First-principles data

harmonic transition-state theory on RPBE//rev-vdW-DF2 run on cyclo[C(CH₂CH₂)CH(O)CHCHCHCH](ads) + O(ads) → cyclo[C(CH₂CH)CH(O)CHCHCHCH](ads) + OH(ads) on Ru(101̄1) finished: log10(kf/s⁻¹) at 200 °C, per site at unit coverages = 0.3, log10(kf/s⁻¹) at 300 °C, per site at unit coverages = 2.6, log10(kf/s⁻¹) at 400 °C, per site at unit coverages = 4.2, log10(k_rev/s⁻¹) at 300 °C, per site at unit coverages = 5.0
HSE06 run on m-HfO₂, Cuᵢ, charge 0, spin 1/2, about C1 symmetry, nucleus: Hf with 7 O at 2.08 to 2.30 Å and 1 Cu at 2.57 Å, 2.57 Å from the atom with the most spin (remark: this charge is never the stable one) finished: atomic spin population (Voronoi partitioning) = 0.157 electrons, integrated s spin density inside the atomic PAW sphere = 0.002 electrons, p-orbital spin population in the atom's PAW sphere = 0.004 electrons, d-orbital spin population in the atom's PAW sphere = 0.140 electrons
r2SCAN run on amorphous InGaZnO4, O atom (bonded to 2 In and 1 Zn; 3.47 Å from the defect) at interstitial H (charge -1; as H on metal; nearest metals Zn at 1.6 Å, Zn at 1.7 Å, Zn at 3.0 Å, Ga at 3.1 Å and Zn at 3.2 Å) (remark: such values missed their lab check; a learned potential made the glass; usually not the lowest form at this charge) finished: ¹⁷O quadrupole coupling C_Q (eQV_zz/h) = 3.20 MHz, EFG asymmetry parameter η = 0.27
r2SCAN on r2SCAN+rVV10 geometries run on amorphous SiO2 with 4.1 OH per nm², C atom (in a molecule with no bond to the surface; bonded to 2 H, C and Ru) of intact adsorbed RuCpEt(CO)2, coverage 0.69 per nm² (remark: one small patch, and a learned potential made the glass; the surface is metastable, as it has a lower form) finished: net Bader charge of the carbon atom in the ground state = -0.16 e, net Bader charge of the core-ionized carbon atom, core-hole charge included = -1.06 e, number of electrons gained by the adsorbate on core-hole formation from Bader analysis, which overestimates the charge transfer = 0.05
scalar-relativistic r2SCAN run on single gas-phase pair of neutral Be and Cr atoms, lowest electronic state found, relative to the separated-atom limit (remark: not checked against measurements) finished: interaction potential at an internuclear distance of 1.3 Å = 6.540 eV, interaction potential at an internuclear distance of 1.4 Å = 4.584 eV, interaction potential at an internuclear distance of 1.5 Å = 3.195 eV, interaction potential at an internuclear distance of 1.6 Å = 2.198 eV, interaction potential at an internuclear distance of 1.8 Å = 0.522 eV, interaction potential at an internuclear distance of 2 Å = -0.422 eV
harmonic transition-state theory on r2SCAN+rVV10//rev-vdW-DF2 run on I atom transfer from adsorbed SiH₂I to the Si-terminated Mo₃Si(110) surface, leaving SiH₂* (remark: the same calculation in rev-vdW-DF2 missed its lab check on barriers) finished: log₁₀ of the forward rate constant kf (s⁻¹) at 200 °C = 10.5, log₁₀ of the forward rate constant kf (s⁻¹) at 300 °C = 10.9, log₁₀ of the forward rate constant kf (s⁻¹) at 400 °C = 11.2, log10(k_rev/s⁻¹) at 300 °C, per site at unit coverages = 6.5
r2SCAN molecular dynamics run on Si (Fd-3m), recoiling Si atom, bonded to 4 Si, 144-atom cell at 0 K, kicked along [0.29 0 -1], 44° from pointing at a bonded neighbour, on a line that passes 1.4 Å from the Si atom 4.3 Å ahead (remark: not checked against measurements; may depend on the cell's size, as an interstitial ended nearer an image of its vacancy; may be too low, as the damage wasn't relaxed) finished: Ed (any lasting lattice damage) = 23.7 eV, TDE for Frenkel pair production (PKA or any other atom) = 23.7 eV
r2SCAN+rVV10 on rev-vdW-DF2 geometries run on pristine (110) facet of Mo, ordered monolayer of the thiol C4H10S (R-SH → RS* + ½ H2, R = butyl), grafting density 4.77 molecules/nm², 1 per simulation cell (remark: not checked against measurements) finished: grafting energy per molecule from the vapour onto the ungrafted surface (favourable when negative) = -2.87 eV, work function of the bare surface = 4.76 eV
transition-state theory on HSE06-D3(BJ)//r2SCAN+rVV10 run on amorphous Si3N4 with 4.3 NH2 and 4.3 NH per nm², reaction Mo(MeCp)(CO)2(NO) → Mo(MeCp)(CO)(NO)* + CO (Mo(MeCp)(CO)2(NO) = dicarbonyl(methylcyclopentadienyl)(nitrosyl)molybdenum) at a full inhibitor layer of acetylacetone (enol) (bound by Hacac + NH2* → C5H7O2* + NH3; 3.4 per nm²), 1.16 nm² cell, gas at 10 Pa (remark: not checked against measurements; from a constrained structure, not a true saddle; its edge-sharing tetrahedra may be unusually reactive; one patch of a glass that a learned potential made; the slab has a lower form; with estimated vibrations) finished: log10 of the forward rate constant from the adsorbed state (s⁻¹) at 250 °C = -34.2
r2SCAN run on amorphous In-Ga-Zn oxide (In:Ga:Zn = 1:3:2), Zn atom (bonded to 5 O; to 4 O without the defect; 3.07 Å from the defect) at an O vacancy holding two H (charge 0; as two H on metals; the missing O was bonded to 1 Ga and 3 Zn; nearest metals Ga at 1.8 Å, Zn at 2.0 Å, Zn at 2.2 Å, Zn at 2.2 Å and Ga at 3.0 Å) (remark: such values missed their lab check; a learned potential made the glass) finished: nuclear quadrupole coupling constant C_Q of ⁶⁷Zn = -17.9 MHz, EFG asymmetry parameter η = 0.39
PBEsol + dilute-defect thermodynamics run on RhSi (No. 198), Rhᵢ, in an interstitial hole (non-split), lowest formation energy among the sites found (remark: not checked against measurements) finished: apparent defect formation energy at 300 °C, stoichiometric composition = 4.26 eV, apparent activation energy of defect formation at 300 °C for a 0.2 at.% Rh excess = 3.27 eV, apparent activation energy of defect formation at 300 °C for a 0.2 at.% Si excess = 5.58 eV
r2SCAN on HSE06 geometries run on ordered Hf₀.₅Zr₀.₅O₂ (No. 7), V_Zr, polar orthorhombic phase, Hf and Zr in alternate (001) planes, charge -3, spin 1/2, about C1 symmetry, nucleus: O with 1 Hf at 2.12 Å, 1 Zr at 2.13 Å and 1 O at 2.20 Å, with the most spin (remark: this charge is never the stable one) finished: nuclear quadrupole coupling constant of ¹⁷O = -12.7 MHz, atomic spin population (Voronoi partitioning) = 0.772 electrons
r2SCAN run on W (No. 229), sheared along [1̄1̄1] on the (112) plane with hydrostatic pressure held at 8 GPa, remaining stresses relaxed, stress and strain referenced to the hydrostatically compressed crystal finished: interatomic distance of the W-W neighbours stretched most by the load at 17.5% strain in shear = 3.434 Å, interatomic distance of the W-W neighbours stretched most by the load at 19.2% strain in shear = 3.466 Å, interatomic distance of the W-W neighbours stretched most by the load at 21% strain in shear = 3.498 Å
transition-state theory on rev-vdW-DF2//r2SCAN+rVV10 run on bare (001) face of TiSi₂ in the C54 structure (Strukturbericht notation), reaction Ru(tmm)(CO)3 → Ru(tmm)(CO)2* + CO* (Ru(tmm)(CO)3 = tricarbonyl(trimethylenemethane)ruthenium) at a full inhibitor layer of 3-hexyne (bound by hexyne → C6H9* + H*; 2.6 per nm²), less one molecule per cell,, surface cell area 1.57 nm², p = 10 Pa (remark: not checked against measurements; the slab has a lower form; with estimated vibrations) finished: log10(r_fwd / s⁻¹) per site at 250 °C, reverse reaction neglected = 4.2
HSE06 ΔSCF on r2SCAN+rVV10 geometries run on gaseous tris(tert-butyl)aluminium (Al(tBu)3), C atom (bonded to 3 H and C; one of 9 alike), isolated molecular species (remark: its lab check passed, but lacked some of these elements) finished: C 1s core-electron binding energy (CEBE) relative to vacuum after calibration to a single measured line = 290.06 eV, carbon 1s core-electron binding energy shift (ΔCEBE) from C bonded to 4 H in gaseous CH₄ = -0.78 eV
rev-vdW-DF2 run on CHCHCHC(C)C* dissociation into CHCHCH* and CCC* on the Ni/Si-terminated NiSi(111) surface (remark: this method missed its lab check) finished: transition-state energy relative to the adsorbed reactant = 0.85 eV
ωB97M-V//PBE0-D3(BJ) run on the gas-phase reaction TaH(OEt)4 → Ta(OEt)3 + EtOH (remark: not checked against measurements; the saddle lies below the separated products) finished: one-step enthalpic barrier at 298 K = 233.3 kJ mol⁻¹, activation Gibbs energy ΔG‡ at 298 K and 1 bar for a single step = 232 kJ mol⁻¹, activation Gibbs energy ΔG‡ at 500 K and 1 bar for a single step = 231 kJ mol⁻¹, activation Gibbs energy ΔG‡ at 700 K and 1 bar for a single step = 231 kJ mol⁻¹
r2SCAN run on Zr at the Σ17 (410)[001] symmetric tilt grain boundary in fcc Cu, substituting on the most open Cu site, one solute atom per 0.79 nm² (remark: this method missed its lab check) finished: dopant or impurity segregation energy, bulk Cu substitutional site as zero (negative if trapped) = -1.80 eV
LAK on r2SCAN geometries run on In-Ga-Zn oxide (amorphous, 3:2:1 metal atomic ratio), metal atom (of those within 4 Å) whose 1s level changes most at interstitial H (charge +1) (remark: such values missed their lab check, which had only other elements; a learned potential made the glass; some sites include a lasting rearrangement of the glass) finished: average absolute ¹¹⁵In quadrupole coupling constant C_Q over 4 sites occupied by In = 276 MHz, magnitude of the ¹¹⁵In NQCC C_Q, lowest of 4 In-occupied sites = 106 MHz, ¹¹⁵In quadrupole coupling e²qQ/h (C_Q), largest magnitude among 4 sites occupied by In = 363 MHz, ¹¹⁵In C_Q magnitude std. dev. (1σ, 4 In sites) = 117 MHz
optB88-vdW on rev-vdW-DF2 geometries run on clean TiN(100) surface, ordered monolayer of the phosphonic acid C10H6F17O3P (R-PO(OH)2 → RPO3H* + ½ H2, R = 1H,1H,2H,2H-perfluorodecyl), grafting density 3.2 molecules/nm², 2 per simulation cell (remark: this kind of calculation missed its lab check; such changes were mostly too negative; noisy by about 0.05 eV) finished: change in work function after coating (Δφ) = 1.63 eV
LDA run on antipolar Pbca phase of Hf₀.₅Zr₀.₅O₂ with 6.25% Ge substitution on the cation sublattice, lattice-matched to the polar phase's (111) plane under +2% biaxial strain, own minimum-energy orientation, cation disorder from a single Hf₁₅Zr₁₅Ge₂O₆₄ SQS (remark: not checked against measurements) finished: shortest pseudocubic lattice parameter = 5.012 Å, intermediate-length cell edge in the pseudocubic setting = 5.033 Å, largest of the three pseudocubic cell lengths = 5.221 Å
r2SCAN+rVV10 run on shorted parallel-plate capacitor made of (0001)-oriented WZ GaN and (111)-oriented, tantalum-terminated TaN electrodes, film: 8 cation layers, single domain, electrodes: rock-salt TaN strained to film (remark: not checked against measurements) finished: min. principal electrode strain for lattice matching to the film (tensile > 0) = 2.5 %, maximum principal strain of the electrode matched to the film (tensile positive) = 2.5 %
r2SCAN molecular dynamics run on Al₂O₃, recoiling Al atom, corundum structure, PKA coordinated by 6 O, 190-atom supercell at 0 K, recoil direction [0.57 0.43 -1 -0.31], 3° from the direction to a bonded neighbor, impact parameter 0.1 Å with the O atom 1.9 Å ahead (remark: not checked against measurements) finished: E_stored (relaxed defects, E_PKA = 39.1 eV) = 11.45 eV, E_stored (relaxed defects, E_PKA = 42.8 eV) = 11.45 eV
r2SCAN run on In-Ga-Zn oxide (amorphous, 4:1:1 metal atomic ratio), In atom (bonded to 6 O at 2.11 to 2.24 Å), sample 1, generated by quenching, no defect introduced (remark: such values missed their lab check, which had only other elements; a learned potential made the glass) finished: ¹¹⁵In nuclear quadrupole coupling constant (C_Q) = 126 MHz, EFG asymmetry parameter η = 0.34
HSE06 run on SrAuCd (No. 62), relaxed using the r2SCAN functional, b the shortest axis and c the longest finished: a-axis ρ₀λ figure of merit in the constant-mean-free-path approximation = 20.9 ×10⁻¹⁶ Ω m², ρλ along the b axis at constant λ = 14.6 ×10⁻¹⁶ Ω m², c-axis ρ₀λ figure of merit in the constant-mean-free-path approximation = 21.8 ×10⁻¹⁶ Ω m², product of bulk resistivity and electron mean free path ρ0λ (constant λ, conductivity averaged over directions) = 18.5 ×10⁻¹⁶ Ω m²
LAK run on TiPdSi (No. 62), relaxed using the r2SCAN functional, b the shortest axis and c the longest finished: specific Sharvin conductance, (001) plane = 0.0686 ×10¹⁵ S/m², specific Sharvin conductance, (100) plane = 0.0635 ×10¹⁵ S/m², specific Sharvin conductance, (010) plane = 0.0765 ×10¹⁵ S/m², specific Sharvin conductance, (110) plane = 0.0753 ×10¹⁵ S/m², specific Sharvin conductance, (101) plane = 0.0633 ×10¹⁵ S/m², specific Sharvin conductance, (011) plane = 0.0751 ×10¹⁵ S/m²
HSE06 run on beta-Ga₂O₃ (No. 12), W_Ga, 4i site, CN = 6 (O), mean d = 2.00 Å finished: q_max (stable charge states) = 3 e, minimum stable charge state = 0.00 e
ωB97M-V//ωB97X-D3(BJ) run on gaseous GaBr3(CO), name: tribromo(carbonyl)gallium finished: ΔE_relax (cation, neutral geometry → cation geometry) = -0.72 eV, negative-ion energy change on relaxing from the neutral's geometry = -1.68 eV
r2SCAN run on GaN, Hᵢ-Zn_Ga complex, charge 0, C3v symmetry, local vibrational mode: the highest of 3, mainly a stretch of N-H finished: harmonic frequency shift on replacing the defect's hydrogen with deuterium = -956.4 1/cm, ratio of harmonic wavenumbers before and after replacing the H atom in the defect with deuterium = 1.374, harmonic ¹⁴N → ¹⁵N isotope shift for an N atom 1.01 Å from the defect H atom = -6.6 1/cm
r2SCAN run on WSi₂ (No. 139), stacking fault on (110), 1/4[11̄1] shift, biaxially stretched by 2% parallel to the fault (remark: rough) finished: normal displacement across the fault (positive for expansion) = -0.10 Å
RPBE on rescaled r2SCAN geometries run on Al (No. 225), Si-F pair (Si on Al's site and F off-centre on a vacant Al site), 108-site cell, d_pair = 4.11 Å, site-to-site distance 2.82 Å, no host neighbors in common, CN(F–Al) = 3 (remark: the same calculation in r2SCAN missed its lab check on indium's pairs in Cu and Ag; takes r2SCAN's k-mesh correction, which is too large for this functional; may include binding to the vacancy beside F) finished: binding energy (positive for attraction) = 0.050 eV
HSE06 on r2SCAN+rVV10 geometries run on antipolar o-phase of Hf₀.₂₅Zr₀.₇₅O₂ with space group P 2_1/b 2_1/c 2_1/a (Pbca), zero external stress, random alloy modelled by one Zr₂₄Hf₈O₆₄ SQS finished: calculated band gap Eg = 5.55 eV